DFT (r2SCAN) gives Sn₅Te₆ (R3̄m, rhombohedral) a density of 6.27 g/cm³, an energy above competing phases of -1 meV/atom, a cohesive energy of 2.97 eV/atom and a states at Fermi level of 0.44 per eV per atom.
hybrid DFT (HSE06) gives ordered Cd₀.₅Zn₀.₅Te (I4̄2d, tetragonal) a complexity factor of the holes in HSE06 of 1.6, a hole mass in HSE06, in the lightest direction of 0.50 mₑ, a hole mass in HSE06, in the heaviest direction of 0.51 mₑ, a least vertical distance from the holes' band to the next, near its edge, in HSE06 of 0.01 eV, an assured complexity factor of the holes in HSE06 of 1.6 and an assured density-of-states mass of the holes in HSE06 of 0.70 mₑ.
derived from r²SCAN, and from the RPA on the lowest face (on RPBE's orbitals, with r²SCAN's relaxation) predicts that Zn₃Ta (Pm3̄m, cubic) has a ratio of shear modulus times atomic spacing to surface energy by the RPA of 9.0.
DFT (r2SCAN) predicts that Y7Zr8OsN16 (P-1) has a net magnetic moment of 0.00 μB per atom.
DD-r²SCANH with spin-orbit coupling gives HgAg₂SiSe₄ (I4̄2m, tetragonal) an excess of the least direct gap over the band gap by DD-r2SCANH of 0.01 eV.
DFT (r2SCAN) predicts that Zr2TcAl3 (P63/mmc) has a net magnetic moment of 0.00 μB per atom.
DD-r²SCANH predicts that Mg₇SiN₆ (Ibam, orthorhombic) has an excess of the least direct gap over the band gap by DD-r2SCANH of 0.17 eV.
r²SCAN+rVV10 predicts that a (001) slab of BiAg₃Te₄ (P1̄, triclinic) has a surface energy of 0.45 J/m².
DFT (r2SCAN) predicts that Zr3CBi (Cmcm) has a formation energy of -0.71 eV per atom.
r²SCAN+rVV10 predicts that Sc₁₀Sb₃Te₃ (P6̄2m, hexagonal) has a formation energy of -0.97 eV per atom.
DFT (r2SCAN) predicts that MgAg₇K₂₄F₄₈ (P1̄, triclinic) (remark: the magnetic order is undecided) has a net magnetic moment of 0.16 μB per atom.
r²SCAN, from the Fermi surface predicts that W₈Ti (R3̄, rhombohedral) has a mean plasma frequency of 6.00 eV.
DFT (r2SCAN) predicts that a (101̄5) slab of Zr₄HfN (P6₃/mmc, hexagonal) has a surface energy of 1.82 J/m².
DFT (r2SCAN) gives a (112̄2) slab of Al₃AuTa₂ (P6₃/mmc, hexagonal) a surface energy of 2.16 J/m².
band alignment (HSE06, as a correction to r²SCAN) gives a (101̄) slab of monocalcium aluminate (P2₁, monoclinic) (atoms: as cut, against: SiC) a barrier for electrons from cubic SiC by HSE06 of 4.53 eV, a barrier for holes from cubic SiC by HSE06 of -0.74 eV and a limiting barrier from cubic SiC by HSE06 of -0.74 eV.
DD-r²SCANH with spin-orbit coupling predicts that ordered Ga₀.₈₇₅Al₀.₁₂₅As (F4̄3m, cubic) has a calculated band gap of 1.39 eV.